DFT results

| Compound | Symmetry | Method | Remark | Result |
|---|---|---|---|---|
| PbS3 | P21/m | r2SCAN+rVV10 | has imaginary modes | minimum phonon frequency (negative if imaginary) -21 cm^-1; phonon cutoff frequency 713 cm^-1 |
| tetragonal Cl5Cs3I2Sn2 | #139 | r2SCAN+rVV10 | has imaginary modes | minimum phonon frequency (negative if imaginary) -45 cm^-1; phonon cutoff frequency 243 cm^-1; zone-center wavenumber νLO of the highest longitudinal mode 231 cm^-1 |
| BiNbO4 | C2 | DFT (r2SCAN) | has imaginary modes | minimum phonon frequency (negative if imaginary) -64 cm^-1; phonon cutoff frequency 849 cm^-1; zone-center wavenumber νLO of the highest longitudinal mode 775 cm^-1 |
| tetragonal F8Mn2Zr | #82 | r2SCAN+U | has imaginary modes | minimum phonon frequency (negative if imaginary) -35 cm^-1; phonon cutoff frequency 616 cm^-1; zone-center wavenumber νLO of the highest longitudinal mode 616 cm^-1 |
| cubic potassium metatantalate | - | DFT (r2SCAN) | has imaginary modes | minimum phonon frequency (negative if imaginary) -20 cm^-1; phonon cutoff frequency 929 cm^-1; zone-center wavenumber νLO of the highest longitudinal mode 798 cm^-1 |
| KCu2H3Se2O10 | C2/m | DFT (r2SCAN) | has imaginary modes | minimum phonon frequency (negative if imaginary) -814 cm^-1; phonon cutoff frequency 3578 cm^-1; zone-center wavenumber νLO of the highest longitudinal mode 3578 cm^-1 |
| orthorhombic AsBiLa2O6 | #36 | DFT (r2SCAN) | has imaginary modes | minimum phonon frequency (negative if imaginary) -67 cm^-1; phonon cutoff frequency 716 cm^-1; zone-center wavenumber νLO of the highest longitudinal mode 711 cm^-1 |
| rhombohedral Nb3O24P6Si | #146 | DFT (r2SCAN) | has imaginary modes | minimum phonon frequency (negative if imaginary) -267 cm^-1 |
| SrNpN3 | C2/m | DFT (r2SCAN) | has imaginary modes | minimum phonon frequency (negative if imaginary) -106 cm^-1; phonon cutoff frequency 883 cm^-1; zone-center wavenumber νLO of the highest longitudinal mode 883 cm^-1 |
| SnVF2 | C2/m | r2SCAN+U+rVV10 | has imaginary modes | minimum phonon frequency (negative if imaginary) -29 cm^-1 |
| monoclinic F8In2Si | #12 | r2SCAN+rVV10 | has imaginary modes | minimum phonon frequency (negative if imaginary) -115 cm^-1; phonon cutoff frequency 867 cm^-1; zone-center wavenumber νLO of the highest longitudinal mode 866 cm^-1 |
| hexagonal moly disulfide | #187 | r2SCAN+rVV10 | has imaginary modes | minimum phonon frequency (negative if imaginary) -20 cm^-1; phonon cutoff frequency 474 cm^-1; zone-center wavenumber νLO of the highest longitudinal mode 472 cm^-1 |
| orthorhombic Al2HfO5 | #63 | DFT (r2SCAN) | has imaginary modes | minimum phonon frequency (negative if imaginary) -113 cm^-1; phonon cutoff frequency 932 cm^-1; zone-center wavenumber νLO of the highest longitudinal mode 932 cm^-1 |
| monoclinic Bi2CoO6Ti | #14 | r2SCAN+U | has imaginary modes | minimum phonon frequency (negative if imaginary) -39 cm^-1; phonon cutoff frequency 654 cm^-1 |
| monoclinic Ag2BaF8Ge | #10 | DFT (r2SCAN) | has imaginary modes | minimum phonon frequency (negative if imaginary) -11 cm^-1; phonon cutoff frequency 637 cm^-1; zone-center wavenumber νLO of the highest longitudinal mode 635 cm^-1 |